Simulation summary

Crystal	System	Theory	Remark	Result
aqueous-phase [Y(C₄H₅O₆)(H₂O)₆]2+	dodecahedral, singlet, ligand bound by 1 alcohol OH and 1 carboxyl O, protonated at alcohol O, carboxyl O and coordinated alcohol O; ligand, in any protonation state: L-tartrate	B3LYP-D4/C-PCM with no outer waters	-	bond length r(O-H) at the H bearing the most positive charge 0.971 angstrom; zero-point energy 649.7 kJ/mol; CN of Y 8
aqueous [SnI(H₂O)₅]⁺ ion	pentagonal pyramidal, singlet	B3LYP-D4/C-PCM with no outer waters	a structure keeps a stray imaginary mode	bond length r(O-H) at the H bearing the most positive charge 0.972 angstrom; zero-point energy 311.6 kJ/mol; CN of Sn 6
[TaO(C₅H₇O₂)₂(OH)] in water	distorted octahedral, singlet, ligand bound by 4 carbonyl O; ligand, in any protonation state: acetylacetonate	B3LYP-D4/C-PCM with no outer waters	-	bond length r(O-H) at the H bearing the most positive charge 0.970 angstrom; zero-point energy 627.9 kJ/mol; CN of Ta 6
[Te(C₄H₄O₆)(OH)₂] in water	seesaw, singlet, ligand bound by 1 alcohol O and 1 carboxyl O, protonated at alcohol O and carboxyl O; ligand, in any protonation state: L-tartrate	B3LYP-D4/C-PCM with no outer waters	-	bond length r(O-H) at the H bearing the most positive charge 0.983 angstrom; zero-point energy 314.4 kJ/mol; CN of Te 4